Computed values

HSE06 gives the Mn-Fe-Pt compound Mn3FePt4 in P4/mmm (remark: not the ground state) a density of states within about 0.2 eV of the Fermi level of 0.247 states/eV per atom, a spin polarisation near the Fermi level of -27.46 % and a largest spin moment on one atom of 4.285 μB.
r2SCAN predicts that the Ag-Ni-In compound Ag12NiIn3 in P4/mmm has a density of states within about 0.4 eV of the Fermi level of 0.343 states/eV per atom.